Crystal  System  Theory  Remark  E_ads of the molecule (negative = bound) [eV]
bare Cu(111) surface  HfCl4 adsorbed on a full inhibitor layer of butanoic acid (bound by nPrCOOH → C4H7O2* + ½ H2; 6.1 per nm²), less one molecule per cell,, simulation cell cross-section 1.48 nm²  r2SCAN+rVV10  not checked against measurements; it binds more strongly between the inhibitors  -0.35
bare W(110) surface  HfCl4 adsorbed on a full inhibitor layer of (3-aminopropyl)triethoxysilane (bound by APTES → SiC7H18NO2* + C2H5O*; 1.3 per nm²), simulation cell cross-section 1.48 nm²  optB88-vdW//r2SCAN+rVV10  not checked against measurements; the adsorbed precursor has a lower state, perhaps behind a barrier; the reference layer relaxed to a lower form  -0.64
bare cubic TaN(100), distorted  tris(acetylacetonato)ruthenium adsorbed, 1.54 nm² cell  RPBE//r2SCAN+rVV10  not checked against measurements; a structure isn't fully relaxed; crowded by its periodic images; its electronic state is in doubt; the adsorbed molecule has a nearly broken bond; the ideal slab's distortion is peculiar to this cell  -1.67
bare CoSi2(111), ending in a Si-Co-Si trilayer  MoCl5 adsorbed on a full inhibitor layer of (dimethylamino)trimethylsilane (bound by SiMe3(NMe2) → SiC5H14N* + H*; 2.7 per nm²), less one molecule per cell,, 1.10 nm² cell  rev-vdW-DF2//r2SCAN+rVV10  not checked against measurements; the adsorbed precursor is ionized, so this holds only at about one per cell  -1.25
amorphous HfO2 surface with an OH density of 6.7 nm⁻²  diethylzinc adsorbed on a full inhibitor layer of butanethiol (bound by BuSH + OH* → C4H9S* + H2O; 3.3 per nm²), simulation cell cross-section 1.19 nm²  optB88-vdW//r2SCAN+rVV10  not checked against measurements; one patch of a glass that a learned potential made  -0.69
amorphous Al2O3 surface with an OH density of 7.2 nm⁻²  MoCl5 adsorbed on a full inhibitor layer of trimethoxy(phenyl)silane (bound by SiPh(OMe)3 + H* → SiC8H11O2* + CH4O; 1.8 per nm²), less one molecule per cell,, simulation cell cross-section 1.11 nm²  r2SCAN+rVV10  not checked against measurements; one patch of a glass that a learned potential made; the slab has a lower form  -1.67
clean (100)-oriented TiN surface  RuO4 adsorbed on a full inhibitor layer of butyltrihydroxysilane (bound by Si(nBu)(OH)3 → SiC4H11O3* + ½ H2; 5.6 per nm²), less one molecule per cell,, simulation cell cross-section 1.78 nm²  optB88-vdW//r2SCAN+rVV10  not checked against measurements; includes a rearrangement of the surface; its electronic state is in doubt; the adsorbed precursor is ionized, so this holds only at about one per cell  -1.39
disordered RuO2 layer on Ru(0001), with 3.8 OH per nm² (a model of ruthenium's native oxide), carrying the product of O-H* + MoO2Br2 → O-MoO2Br* + HBr  H2 adsorbed, simulation cell cross-section 1.57 nm²  RPBE//r2SCAN+rVV10  not checked against measurements; its electronic state is in doubt; one patch of a glass that a learned potential made  0.01
bare Rh(111) surface  tricarbonyl(trimethylenemethane)ruthenium adsorbed on a full inhibitor layer of aniline (bound by aniline → C6H6N* + ½ H2; 3.0 per nm²), less one molecule per cell,, simulation cell cross-section 0.99 nm²  rev-vdW-DF2//r2SCAN+rVV10  not checked against measurements; its electronic state is in doubt; r2SCAN+rVV10's magnetism here may be an artefact  -0.64
O-precovered Ru(0001) (θ = 0.25 ML, hcp hollows, 2×2 structure)  bis(ethylcyclopentadienyl)ruthenium adsorbed on a full inhibitor layer of (dimethylamino)trimethylsilane (bound by SiMe3(NMe2) → SiC3H9* + C2H6N*; 1.1 per nm²), less one molecule per cell,, simulation cell cross-section 1.76 nm²  r2SCAN+rVV10  not checked against measurements  -1.48
amorphous TiO2 with 4.1 OH per nm², carrying the product of O-H* + Ru(chd)(CO)3 → O-Ru(CO)3(chd·H)*  H2 adsorbed, simulation cell cross-section 1.46 nm²  rev-vdW-DF2//r2SCAN+rVV10  not checked against measurements; one patch of a glass that a learned potential made  -0.10
wurtzite ZnO(0001) surface hydroxylated with 5.6 OH/nm² at bridging sites  HfCl4 adsorbed on a full inhibitor layer of butanethiol (bound by BuSH + OH* → C4H9S* + H2O; 5.5 per nm²), less one molecule per cell,, simulation cell cross-section 1.44 nm²  HSE06-D3(BJ)//r2SCAN+rVV10  not checked against measurements; includes a rearrangement of the surface; the polar slab has an unscreened field  -1.00